Computed values

Sr₂Ag₃InSb₄ [P4̄m2, No. 115] | r2SCAN+rVV10 | electrons per atom (filled shells, Ag 4d) 9.8 | band centre from the Fermi level (filled shells, Ag 4d) -5.38 eV | electrons per atom (filled shells, In 5s) 1.3 | band centre from the Fermi level (filled shells, In 5s) -5.88 eV | electrons per atom (filled shells, In 5p) 2.1 | electrons per atom (filled shells, Sb 5s) 1.7